{"compound": "amorphous In-Zn-O with In:Zn = 1:2", "system": "O atom (neighbours Zn at 1.96 Å (which has 4 O), Zn at 1.98 Å (4 O), In at 2.14 Å (5 O), In at 2.46 Å (5 O); 3.73 Å from the defect) at an O vacancy (charge +2; the missing O was bonded to 5 Zn; nearest metals Zn at 2.0 Å, Zn at 2.1 Å, Zn at 2.1 Å, Zn at 2.5 Å and Zn at 2.5 Å)", "method": "LAK with a full core hole on r²SCAN geometries", "remark": "such values missed their lab check; a learned potential made the glass; includes a lasting rearrangement of the glass", "shift of the onset of the O K-edge absorption (relative to the same atom without the defect) [eV]": -0.07, "shift of the centroid of the O K-edge absorption (relative to the same atom without the defect) [eV]": -0.24}
{"compound": "a-InGaZnO (In:Ga:Zn = 5:1:6)", "system": "O atom (of a hydroxyl; neighbours Zn at 2.04 Å (which has 4 O), Zn at 2.22 Å (5 O), In at 2.52 Å (6 O); H at 0.970 Å; 0.97 Å from the defect) at interstitial H (charge +1; as a hydroxyl; nearest metals Zn at 2.4 Å, Ga at 2.6 Å, Zn at 2.6 Å, Zn at 2.7 Å and In at 2.8 Å)", "method": "r²SCAN with a full core hole", "remark": "such values missed their lab check; a learned potential made the glass", "shift of the onset of the O K-edge absorption (relative to the same atom without the defect) [eV]": 1.79, "shift of the centroid of the O K-edge absorption (relative to the same atom without the defect) [eV]": 0.70}
{"compound": "a-InGaZnO4 obtained at a quenching rate of 270 K ps⁻¹", "system": "O atom (of a hydroxyl; neighbours Ga at 1.92 Å (which has 4 O), Zn at 2.17 Å (4 O), In at 2.19 Å (6 O); H at 0.989 Å; 0.99 Å from the defect) at interstitial H (charge +1; as a hydroxyl; nearest metals Ga at 2.4 Å, Zn at 2.6 Å, Ga at 2.6 Å, In at 2.7 Å and In at 2.7 Å)", "method": "r²SCAN with a full core hole", "remark": "such values missed their lab check; a learned potential made the glass", "shift of the onset of the O K-edge absorption (relative to the same atom without the defect) [eV]": 2.23, "shift of the centroid of the O K-edge absorption (relative to the same atom without the defect) [eV]": 0.97}
{"compound": "a-InGaZnO (In:Ga:Zn = 3:2:1)", "system": "O atom (neighbours In at 2.01 Å (which has 5 O), In at 2.11 Å (5 O), In at 2.19 Å (5 O); 2.63 Å from the defect) at an O vacancy (charge +2; the missing O was bonded to 3 In and 1 Ga; nearest metals In at 2.3 Å, In at 2.4 Å, Ga at 2.4 Å, In at 2.5 Å and Ga at 3.7 Å)", "method": "r²SCAN with half a core hole", "remark": "such values missed their lab check; a learned potential made the glass", "shift of the onset of the O K-edge absorption (relative to the same atom without the defect) [eV]": -1.36, "shift of the centroid of the O K-edge absorption (relative to the same atom without the defect) [eV]": -0.32}
{"compound": "a-InGaZnO (In:Ga:Zn = 1:1:2)", "system": "O atom (neighbours Zn at 1.88 Å (which has 3 O), Zn at 1.93 Å (5 O), Zn at 1.94 Å (4 O); 3.32 Å from the defect) at an O vacancy (charge 0; the missing O was bonded to 2 In and 2 Zn; nearest metals Zn at 1.7 Å, In at 2.0 Å, In at 2.1 Å, Zn at 2.4 Å and In at 3.2 Å)", "method": "LAK with a full core hole on r²SCAN geometries", "remark": "such values missed their lab check; a learned potential made the glass", "shift of the onset of the O K-edge absorption (relative to the same atom without the defect) [eV]": -0.32, "shift of the centroid of the O K-edge absorption (relative to the same atom without the defect) [eV]": 0.27}
{"compound": "amorphous In-Ga-Zn oxide (In:Ga:Zn = 1:3:6)", "system": "O atom (neighbours Ga at 1.89 Å (which has 4 O), Zn at 2.00 Å (4 O), In at 2.15 Å (5 O), Zn at 2.16 Å (3 O); 2.4 Å from the defect) at an O vacancy (charge 0; the missing O was bonded to 1 Ga and 3 Zn; nearest metals Zn at 1.5 Å, Ga at 2.2 Å, Zn at 2.4 Å, Zn at 2.6 Å and Ga at 3.1 Å)", "method": "LAK with a full core hole on r²SCAN geometries", "remark": "such values missed their lab check; a learned potential made the glass; it may ionize in a larger cell", "shift of the onset of the O K-edge absorption (relative to the same atom without the defect) [eV]": -0.69, "shift of the centroid of the O K-edge absorption (relative to the same atom without the defect) [eV]": -0.39}
{"compound": "a-InGaZnO (In:Ga:Zn = 2:1:2)", "system": "O atom (of a hydroxyl; neighbours Ga at 2.00 Å (which has 5 O), In at 2.13 Å (5 O), In at 2.47 Å (5 O); H at 1.000 Å; 1.0 Å from the defect) at interstitial H (charge +1; as a hydroxyl; nearest metals Zn at 2.5 Å, Ga at 2.5 Å, Zn at 2.5 Å, In at 2.7 Å and In at 2.7 Å)", "method": "LAK with a full core hole on r²SCAN geometries", "remark": "such values missed their lab check; a learned potential made the glass; includes a lasting rearrangement of the glass", "shift of the onset of the O K-edge absorption (relative to the same atom without the defect) [eV]": 1.68, "shift of the centroid of the O K-edge absorption (relative to the same atom without the defect) [eV]": 1.19}
{"compound": "a-InGaZnO (In:Ga:Zn = 5:1:3)", "system": "O atom (of those within 4 Å) whose 1s level changes most at an O vacancy (charge +2)", "method": "r²SCAN with half a core hole", "remark": "such values missed their lab check; a learned potential made the glass; some sites aren't minima in HSE06; some sites include a lasting rearrangement of the glass", "shift of the onset of the O K-edge absorption (relative to the same atom without the defect, mean over 27 sites) [eV]": -0.25, "shift of the onset of the O K-edge absorption (relative to the same atom without the defect, lowest of 27 sites) [eV]": -0.98, "shift of the onset of the O K-edge absorption (relative to the same atom without the defect, highest of 27 sites) [eV]": 0.54, "scatter (1σ) of the shift of the onset of the O K-edge absorption (over 27 sites) [eV]": 0.40, "shift of the onset of the O K-edge absorption (relative to the same atom without the defect, mean over the 6 sites where it's bonded to 2 In and 2 Zn) [eV]": -0.37, "shift of the onset of the O K-edge absorption (relative to the same atom without the defect, mean over the 5 sites where it's bonded to 3 In and 1 Zn) [eV]": -0.06}
{"compound": "amorphous In-Ga-O with In:Ga = 1:5", "system": "O atom (of a hydroxyl; neighbours Ga at 1.90 Å (which has 4 O), Ga at 2.06 Å (5 O); H at 0.977 Å; 0.98 Å from the defect) at interstitial H (charge +1; as a hydroxyl; nearest metals Ga at 2.4 Å, Ga at 2.6 Å, Ga at 2.9 Å, Ga at 2.9 Å and In at 3.1 Å)", "method": "LAK with a full core hole on r²SCAN geometries", "remark": "such values missed their lab check; a learned potential made the glass; includes a lasting rearrangement of the glass", "shift of the onset of the O K-edge absorption (relative to the same atom without the defect) [eV]": 2.30, "shift of the centroid of the O K-edge absorption (relative to the same atom without the defect) [eV]": 1.24}
{"compound": "amorphous Ga-Zn-O with Ga:Zn = 1:5", "system": "O atom (of a hydroxyl; neighbours Zn at 1.94 Å (which has 4 O), Zn at 2.01 Å (4 O), Zn at 2.10 Å (4 O); H at 0.994 Å; 0.99 Å from the defect) at interstitial H (charge +1; as a hydroxyl; nearest metals Zn at 2.5 Å, Ga at 2.5 Å, Zn at 2.5 Å, Zn at 2.6 Å and Zn at 2.7 Å)", "method": "LAK with a full core hole on r²SCAN geometries", "remark": "such values missed their lab check; a learned potential made the glass", "shift of the onset of the O K-edge absorption (relative to the same atom without the defect) [eV]": 1.98, "shift of the centroid of the O K-edge absorption (relative to the same atom without the defect) [eV]": 1.11}
{"compound": "amorphous In-Zn-O with In:Zn = 1:5", "system": "O atom (of a hydroxyl; neighbours Zn at 1.97 Å (which has 5 O), Zn at 2.03 Å (5 O), Zn at 2.10 Å (5 O); H at 0.969 Å; 0.97 Å from the defect) at interstitial H (charge +1; as a hydroxyl; nearest metals Zn at 2.4 Å, Zn at 2.5 Å, Zn at 2.6 Å, Zn at 2.6 Å and Zn at 2.7 Å)", "method": "r²SCAN with half a core hole", "remark": "such values missed their lab check; a learned potential made the glass; includes a lasting rearrangement of the glass", "shift of the onset of the O K-edge absorption (relative to the same atom without the defect) [eV]": 1.74, "shift of the centroid of the O K-edge absorption (relative to the same atom without the defect) [eV]": 1.75}
{"compound": "a-InGaZnO (In:Ga:Zn = 3:1:1)", "system": "O atom (of a hydroxyl; neighbours In at 2.21 Å (which has 6 O), In at 2.23 Å (6 O), In at 2.29 Å (6 O); H at 0.972 Å; 0.97 Å from the defect) at interstitial H (charge +1; as a hydroxyl; nearest metals In at 2.6 Å, In at 2.6 Å, In at 2.6 Å, Ga at 2.7 Å and In at 2.8 Å)", "method": "r²SCAN with a full core hole", "remark": "such values missed their lab check; a learned potential made the glass; includes a lasting rearrangement of the glass", "shift of the onset of the O K-edge absorption (relative to the same atom without the defect) [eV]": 1.85, "shift of the centroid of the O K-edge absorption (relative to the same atom without the defect) [eV]": 0.59}
{"compound": "a-InGaZnO (In:Ga:Zn = 10:1:1)", "system": "O atom (neighbours In at 2.06 Å (which has 5 O), In at 2.10 Å (5 O), In at 2.17 Å (5 O); 2.54 Å from the defect) at an O vacancy (charge 0; the missing O was bonded to 3 In and 1 Ga; nearest metals Ga at 1.5 Å, In at 2.2 Å, In at 2.2 Å, In at 2.8 Å and In at 3.6 Å)", "method": "r²SCAN with half a core hole", "remark": "such values missed their lab check; a learned potential made the glass; the structure isn't a minimum in HSE06; includes a lasting rearrangement of the glass", "shift of the onset of the O K-edge absorption (relative to the same atom without the defect) [eV]": -0.05, "shift of the centroid of the O K-edge absorption (relative to the same atom without the defect) [eV]": -0.34}
{"compound": "a-InGaZnO (In:Ga:Zn = 4:1:1)", "system": "O atom (neighbours Ga at 1.86 Å (which has 4 O), Zn at 2.02 Å (4 O), In at 2.24 Å (5 O), In at 2.43 Å (6 O); 2.14 Å from the defect) at an O vacancy (charge +2; the missing O was bonded to 2 In and 1 Ga; nearest metals In at 2.0 Å, Ga at 2.1 Å, In at 2.7 Å, Zn at 3.1 Å and Ga at 3.1 Å)", "method": "LAK with a full core hole on r²SCAN geometries", "remark": "such values missed their lab check; a learned potential made the glass", "shift of the onset of the O K-edge absorption (relative to the same atom without the defect) [eV]": 0.06, "shift of the centroid of the O K-edge absorption (relative to the same atom without the defect) [eV]": -0.50}
{"compound": "amorphous In-Ga-Zn oxide (In:Ga:Zn = 2:2:1)", "system": "O atom (of a hydroxyl; neighbours Ga at 1.97 Å (which has 5 O), Ga at 1.99 Å (5 O), Zn at 2.37 Å (5 O); H at 0.990 Å; 0.99 Å from the defect) at interstitial H (charge +1; as a hydroxyl; nearest metals Ga at 2.3 Å, Ga at 2.5 Å, Ga at 2.5 Å, In at 2.6 Å and Zn at 3.0 Å)", "method": "r²SCAN with half a core hole", "remark": "such values missed their lab check; a learned potential made the glass", "shift of the onset of the O K-edge absorption (relative to the same atom without the defect) [eV]": 2.07, "shift of the centroid of the O K-edge absorption (relative to the same atom without the defect) [eV]": 1.27}
{"compound": "amorphous Ga-Zn oxide (Ga:Zn = 1:1)", "system": "O atom (of a hydroxyl; neighbours Zn at 1.91 Å (which has 4 O), Zn at 1.99 Å (4 O), Ga at 2.35 Å (5 O); H at 0.993 Å; 0.99 Å from the defect) at interstitial H (charge +1; as a hydroxyl; nearest metals Zn at 2.2 Å, Zn at 2.5 Å, Ga at 2.7 Å, Zn at 2.7 Å and Ga at 2.8 Å)", "method": "LAK with a full core hole on r²SCAN geometries", "remark": "such values missed their lab check; a learned potential made the glass; includes a lasting rearrangement of the glass", "shift of the onset of the O K-edge absorption (relative to the same atom without the defect) [eV]": 1.63, "shift of the centroid of the O K-edge absorption (relative to the same atom without the defect) [eV]": 0.67}